First-principles data

According to transition-state theory on HSE06-D3(BJ)//r2SCAN+rVV10 with a ωB97M-V cluster correction, the reaction Ge-O-H* + TiCl4 → Ge-O-TiCl3* + HCl (next cycle's ligand exchange; following O-H* + GeCl4 → O-GeCl3* + HCl and then O-GeCl3* + H2O → O-GeCl2(OH)* + HCl and then O-GeCl2(OH)* + H2O → O-GeCl(OH)2* + HCl and then O-GeCl(OH)2* + H2O → O-Ge(OH)3* + HCl; the grafted Ge is bonded to one O of the surface) on OH-terminated α-cristobalite SiO2(101) with 4.9 OH nm⁻² as single silanols (1.63 nm² cell) (remark: r2SCAN+rVV10 missed its lab check on barriers) has a log10 reaction rate (s⁻¹ per free site, from the gas, 1 Torr, 100 °C) of 2.5, a log10 reaction rate (s⁻¹ per free site, from the gas, 1 Torr, 200 °C) of 2.3, a log10 reaction rate (s⁻¹ per free site, from the gas, 1 Torr, 300 °C) of 2.2, a log10 reaction rate (s⁻¹ per free site, from the gas, 1 Torr, 400 °C) of 2.2, a common logarithm of the rate coefficient in s⁻¹ for reaction from the adsorbed state at T = 100 °C of 3.1 and a common logarithm of the rate coefficient in s⁻¹ for reaction from the adsorbed state at T = 200 °C of 5.2.